{"compound": "monoclinic Ga₂Al₃Sb₂As₃", "space_group": "Cm, monoclinic", "method": "PET-OMat-S (machine-learned potential)", "lowest optical-branch frequency at the BZ center (negative for an imaginary mode) [cm⁻¹]": 52.14}
{"compound": "rhombohedral BaPbO₂", "space_group": "R-3m, rhombohedral", "method": "PBEsol", "lowest optical-branch frequency at the BZ center (negative for an imaginary mode) [cm⁻¹]": -123.9}
{"compound": "wurtzite MgTe", "space_group": "P63mc", "method": "r²SCAN", "lowest optical-branch frequency at the BZ center (negative for an imaginary mode) [cm⁻¹]": 41.65, "relative permittivity ε_r (electronic contribution, averaged over directions)": 4.947}
{"compound": "cubic Zr₃Tl", "space_group": "Pm-3n, cubic", "method": "r²SCAN", "lowest optical-branch frequency at the BZ center (negative for an imaginary mode) [cm⁻¹]": 75.91}